First-principles data

When tetragonal CdRuNi₂C [P4/mmm, no. 123] is calculated with MACE-MPA-0 (machine-learned potential), the elastic stiffness c44 is 45.37 GPa, the Poisson's ratio (Voigt–Reuss–Hill average) is 0.331, the speed of sound (longitudinal, polycrystalline) is 5.065 km/s, the S-wave velocity of the polycrystalline material is 2.545 km/s and the Debye temperature derived from elastic moduli is 368.4 K.
We ran DFT-PBEsol on MgNa2SnTe4 [I-4] and found that its elastic stiffness c44 is 7.43 GPa.
We ran PET-MAD-S 1.6 (machine-learned potential) on tetragonal GeSe₂ [I-42d, no. 122] (keeping the GeS₂ lattice) and found that its elastic stiffness c44 is 36.85 GPa, its Poisson's ratio (Voigt–Reuss–Hill average) is 0.310, its speed of sound (longitudinal, polycrystalline) is 3.406 km/s, its S-wave velocity of the polycrystalline material is 1.787 km/s and its Debye temperature derived from elastic moduli is 205.4 K.
When monoclinic SrV₂MoO₈ [C2/m, no. 12] is calculated with DFT-PBEsol (remark: doubtful: it relaxed to a cell whose proportions differ from the given one's by over 8%), the elastic stiffness c44 is 24.44 GPa, the highest spin magnetic moment among all atomic sites is 1.029 μB, the Poisson's ratio (Voigt–Reuss–Hill average) is 0.340, the speed of sound (longitudinal, polycrystalline) is 5.274 km/s, the S-wave velocity of the polycrystalline material is 2.596 km/s and the Debye temperature derived from elastic moduli is 353.8 K.
We ran PET-MAD-S 1.6 (machine-learned potential) on tetragonal Ta₃NbRu₄ [I4/mmm, no. 139] and found that its elastic stiffness c44 is 42.44 GPa, its Poisson's ratio (Voigt–Reuss–Hill average) is 0.384, its speed of sound (longitudinal, polycrystalline) is 4.422 km/s, its S-wave velocity of the polycrystalline material is 1.916 km/s and its Debye temperature derived from elastic moduli is 256.6 K.
When hexagonal LaRhZn [P-62m, no. 189] is calculated with SevenNet-0 (machine-learned potential), the elastic stiffness c44 is 20.55 GPa, the Poisson's ratio (Voigt–Reuss–Hill average) is 0.412, the speed of sound (longitudinal, polycrystalline) is 3.605 km/s, the S-wave velocity of the polycrystalline material is 1.394 km/s and the Debye temperature derived from elastic moduli is 170.4 K.
When hexagonal VCu₃ [P6₃/mmc, no. 194] is calculated with MACE-MPA-0 (machine-learned potential) (remark: not the ground state), the elastic stiffness c44 is 47.43 GPa, the Poisson's ratio (Voigt–Reuss–Hill average) is 0.336, the speed of sound (longitudinal, polycrystalline) is 4.976 km/s, the S-wave velocity of the polycrystalline material is 2.473 km/s and the Debye temperature derived from elastic moduli is 354.1 K.
We ran DFT-PBEsol on tetragonal ZrPd₅Zn [P4/mmm, no. 123] and found that its elastic stiffness c44 is 80.64 GPa, its Poisson's ratio (Voigt–Reuss–Hill average) is 0.330, its speed of sound (longitudinal, polycrystalline) is 4.861 km/s, its S-wave velocity of the polycrystalline material is 2.449 km/s and its Debye temperature derived from elastic moduli is 325.7 K.
We ran PET-OMat-S (machine-learned potential) on tetragonal Ti₄RuAu [P4/mmm, no. 123] and found that its elastic stiffness c44 is 77.75 GPa, its Poisson's ratio (Voigt–Reuss–Hill average) is 0.310, its speed of sound (longitudinal, polycrystalline) is 5.139 km/s, its S-wave velocity of the polycrystalline material is 2.694 km/s and its Debye temperature derived from elastic moduli is 353.8 K.
We ran PET-MAD-S 1.6 (machine-learned potential) on trigonal In₆P₃NSb₂ [P3m1, no. 156] and found that its elastic stiffness c44 is 22.85 GPa, its Poisson's ratio (Voigt–Reuss–Hill average) is 0.325, its HV (empirical estimate) is 3.540 GPa, its speed of sound (longitudinal, polycrystalline) is 4.089 km/s, its S-wave velocity of the polycrystalline material is 2.083 km/s and its Debye temperature derived from elastic moduli is 232.7 K.
We ran PET-OMAD-S (machine-learned potential) on rhombohedral Sn₂Ge₂Pb₃ [R3m, no. 160] and found that its elastic stiffness c44 is 12.06 GPa, its Poisson's ratio (Voigt–Reuss–Hill average) is 0.341, its speed of sound (longitudinal, polycrystalline) is 2.808 km/s, its S-wave velocity of the polycrystalline material is 1.379 km/s and its Debye temperature derived from elastic moduli is 142.6 K.
When rhombohedral Mg₂Zn₅S₄Se₃ [R3m, no. 160] is calculated with PET-MAD-S 1.6 (machine-learned potential), the elastic stiffness c44 is 22.01 GPa, the Poisson's ratio (Voigt–Reuss–Hill average) is 0.312, the speed of sound (longitudinal, polycrystalline) is 4.965 km/s, the S-wave velocity of the polycrystalline material is 2.597 km/s and the Debye temperature derived from elastic moduli is 309.6 K.
We ran MACE-MPA-0 (machine-learned potential) on tetragonal Co₃Ga₂ [P4/mmm, no. 123] and found that its elastic stiffness c44 is 114.3 GPa, its Poisson's ratio (Voigt–Reuss–Hill average) is 0.322, its speed of sound (longitudinal, polycrystalline) is 5.620 km/s, its S-wave velocity of the polycrystalline material is 2.877 km/s and its Debye temperature derived from elastic moduli is 421.1 K.
We ran SevenNet-l3i5 (machine-learned potential) on tetragonal Fe₅MnSi₂ [P-4m2, no. 115] and found that its elastic stiffness c44 is 141.5 GPa, its Poisson's ratio (Voigt–Reuss–Hill average) is 0.369, its speed of sound (longitudinal, polycrystalline) is 6.671 km/s, its S-wave velocity of the polycrystalline material is 3.039 km/s and its Debye temperature derived from elastic moduli is 459.8 K.
When Rb2TeO2F4 [I4/m] is calculated with SevenNet-0 (machine-learned potential), the elastic stiffness c44 is 6.55 GPa, the Poisson's ratio (Voigt–Reuss–Hill average) is 0.264, the speed of sound (longitudinal, polycrystalline) is 2.297 km/s, the S-wave velocity of the polycrystalline material is 1.300 km/s and the Debye temperature derived from elastic moduli is 156.1 K.
We ran DFT-PBEsol on CrTiNbN3 [I4mm] (remark: not the ground state) and found that its elastic stiffness c44 is 100.2 GPa, its Poisson's ratio (Voigt–Reuss–Hill average) is 0.282, its speed of sound (longitudinal, polycrystalline) is 8.429 km/s, its S-wave velocity of the polycrystalline material is 4.645 km/s and its Debye temperature derived from elastic moduli is 726.9 K.